Computed values

crystal & symmetry & case & theory & remark & result & experiment \\
\hline
GeSiO$_4$ & P2$_1$/c & -0.5% [010] uniaxial strain & DFT-PBEsol & - & direction-averaged hole mass m$_h$ (harmonic mean) 1.270 m0; ΔE vs. the undeformed cell 0.178 meV atom⁻¹; applied uniaxial stress (σ > 0 for tension) -1.227 GPa & - \\
Al2InGaO6 & P-3m1 & - & DFT-PBE & - & direction-averaged hole mass m$_h$ (harmonic mean) 1.528 m0 & - \\
scandium aluminate & R3c & - & DFT-PBE & - & direction-averaged hole mass m$_h$ (harmonic mean) 1.095 m0; isotropic shear modulus μ (Hill approximation) 98.36 GPa; polycrystalline Young's modulus (Hill) 249.2 GPa; single-crystal elastic constant C11 363.3 GPa; single-crystal elastic constant C12 163.9 GPa & ScAlO3 (perovskite, Pnma): shear modulus 140 GPa (isotropic aggregate value) \\
Ba$_2$Al$_4$AsP$_3$ & P2$_1$ & - & DFT-PBE & - & direction-averaged hole mass m$_h$ (harmonic mean) 0.628 m0 & - \\
cinnabar-type mercuric oxide & - & - & PBE+rVV10L & doubtful & direction-averaged hole mass m$_h$ (harmonic mean) 1.751 m0 & - \\
kappa-alumina & - & biaxially strained by -2.4% in the (010) plane & DFT-r2SCAN & doubtful & direction-averaged hole mass m$_h$ (harmonic mean) 1.692 m0 & - \\
MgCd$_2$ZnS$_4$ & P3m1 & +1% [1$\bar{1}$00] uniaxial strain & DFT-r2SCAN & - & direction-averaged hole mass m$_h$ (harmonic mean) 0.534 m0; ΔE vs. the undeformed cell 0.357 meV atom⁻¹; applied uniaxial stress (σ > 0 for tension) 0.563 GPa & - \\
GaAl$_2$BAs$_4$ & Cm & - & DFT-PBEsol & doubtful: the gap is so narrow that the bands may be inverted & direction-averaged hole mass m$_h$ (harmonic mean) 0.194 m0 & - \\
Sn$_3$GeO$_8$ & C2/m & -3% [100] uniaxial strain & DFT-PBE & - & direction-averaged hole mass m$_h$ (harmonic mean) 3.011 m0; ΔE vs. the undeformed cell 4.258 meV atom⁻¹; applied uniaxial stress (σ > 0 for tension) -3.633 GPa & - \\
CsLiTa$_2$O$_6$ & Pmm2 & - & DFT-r2SCAN & - & direction-averaged hole mass m$_h$ (harmonic mean) 1.465 m0 & - \\
WMo$_3$S$_8$ & P$\bar{6}$m2 & - & DFT (LDA) & - & direction-averaged hole mass m$_h$ (harmonic mean) 0.669 m0 & - \\
aluminum tantalate & I$\bar{4}$m2 & - & DFT-PBEsol & - & direction-averaged hole mass m$_h$ (harmonic mean) 2.510 m0 & - \\
Cs$_2$SiP$_2$ & Ibam & -0.5% [010] uniaxial strain & DFT-PBEsol & - & direction-averaged hole mass m$_h$ (harmonic mean) 0.718 m0; ΔE vs. the undeformed cell 0.083 meV atom⁻¹; applied uniaxial stress (σ > 0 for tension) -0.156 GPa & - \\
Pb$_4$Sn$_2$P$_2$O$_{13}$ & Imm2 & lattice fixed to that of Pb$_4$Sn$_2$Sb$_2$O$_{13}$ & DFT-PBE & - & direction-averaged hole mass m$_h$ (harmonic mean) 1.250 m0 & - \\
GaAl$_7$P$_8$ & Pm & +1% [010] uniaxial strain & DFT-PBEsol & - & direction-averaged hole mass m$_h$ (harmonic mean) 0.424 m0; ΔE vs. the undeformed cell 0.782 meV atom⁻¹; applied uniaxial stress (σ > 0 for tension) 1.222 GPa & - \\
B1 rubidium fluoride & - & biaxially strained by -2% in the (110) plane & DFT-PBEsol & doubtful & direction-averaged hole mass m$_h$ (harmonic mean) 2.849 m0 & - \\
CdZnSiGeO$_6$ & R3 & - & DFT-PBEsol & doubtful & direction-averaged hole mass m$_h$ (harmonic mean) 2.337 m0 & - \\
Al4As3Sb & Cm & - & DFT-r2SCAN & - & direction-averaged hole mass m$_h$ (harmonic mean) 0.301 m0 & - \\
Pb2ZnI6 & P3m1 & - & DFT-PBEsol & - & direction-averaged hole mass m$_h$ (harmonic mean) 0.690 m0 & - \\
NaLaHf2O6 & P4/mmm & - & DFT-PBEsol & doubtful & direction-averaged hole mass m$_h$ (harmonic mean) 1.657 m0 & - \\
Cd5SSe4 & R3m & - & DFT-PBEsol & - & direction-averaged hole mass m$_h$ (harmonic mean) 0.154 m0; isotropic shear modulus μ (Hill approximation) 15.76 GPa; polycrystalline Young's modulus (Hill) 43.09 GPa; single-crystal elastic constant C11 79.96 GPa; single-crystal elastic constant C12 43.21 GPa & - \\
Janus SnSSe & - & - & LDA (VWN) & - & direction-averaged hole mass m$_h$ (harmonic mean) 0.671 m0 & - \\
WMoS$_4$ & R3m & +3% biaxial strain in (0001), no Poisson relaxation & DFT (LDA) & - & direction-averaged hole mass m$_h$ (harmonic mean) 0.586 m0 & - \\
CsNaSnF$_6$ & P3m1 & - & DFT (LDA) & doubtful & direction-averaged hole mass m$_h$ (harmonic mean) 6.065 m0 & - \\
ScAlSi2O7 & C2 & -1.5% biaxial strain in the (100) plane & GLLB-SC & - & direction-averaged hole mass m$_h$ (harmonic mean) 2.623 m0 & - \\
Sn$_4$S$_7$Se & R3m & biaxially strained by +1.2% in the (0001) plane & DFT-PBEsol & doubtful & direction-averaged hole mass m$_h$ (harmonic mean) 0.790 m0 & - \\
tungsten trioxide & P4/nmm & biaxially strained by -2% in the (001) plane & DFT-PBE & doubtful & direction-averaged hole mass m$_h$ (harmonic mean) 1.532 m0 & - \\
Sr$_2$TiSnO$_6$ & I4/m & biaxially strained by -4.5% in the (100) plane & optB88-vdW & doubtful & direction-averaged hole mass m$_h$ (harmonic mean) 1.642 m0 & - \\
Pb$_3$ZrTi$_2$O$_9$ & P4/mmm & - & DFT-PBE & - & direction-averaged hole mass m$_h$ (harmonic mean) 0.422 m0 & - \\
Rb$_2$ClBr & P4mm & - & AM05 & - & direction-averaged hole mass m$_h$ (harmonic mean) 1.512 m0 & - \\
KLiHI & P4mm & +3% biaxial strain in the (100) plane & PBE+D3(BJ) & doubtful & direction-averaged hole mass m$_h$ (harmonic mean) 0.632 m0 & - \\
Mg$_2$SnSiN$_4$ & C2 & - & DFT-r2SCAN & doubtful & direction-averaged hole mass m$_h$ (harmonic mean) 4.085 m0 & - \\